Q: What does SevenNet-l3i5 (machine-learned potential) give for Co₇Ru (space group #38)?
A: The lowest optical phonon at the zone centre (negative if imaginary) is 89.96 cm⁻¹.